Simulation summary

crystal  symmetry  theory  wavenumber of the lowest-lying optical phonon at the Brillouin zone centre (negative if imaginary) [cm-1]
CaMn2Sb2  P-3m1  r²SCAN  64.53